Simulation summary

LuAlTa$_{2}$O$_{8}$ [Immm] was studied in DFT-PBEsol, where its bulk modulus equals 199 GPa. Within DFT-PBE, ordered Ba$_{0.25}$Sr$_{0.75}$Si$_{2}$ [R32] is found to have a bulk modulus of 57 GPa. Within SevenNet-0 (machine-learned potential), Pb$_{3}$S$_{2}$Se [P$\bar{3}$m1] is found to have a bulk modulus of 47 GPa. In$_{5}$Al$_{2}$GaTe$_{8}$ [C2] was studied in PET-OMat-S (machine-learned potential), where its bulk modulus equals 19 GPa. Within DFT (LDA), TiSnS$_{4}$ [Imma] is found to have a bulk modulus of 46 GPa. In$_{5}$AlAs$_{6}$ [Cm] was studied in PET-MAD-S 1.6+D3(BJ) (machine-learned potential), where its bulk modulus equals 60 GPa. SnSiO4 [C2221] was studied in DFT-PBEsol, where its bulk modulus equals 11 GPa. IrNiGaBi [Pmn2$_{1}$] was studied in PET-OMat-S (machine-learned potential), where its bulk modulus equals 121 GPa.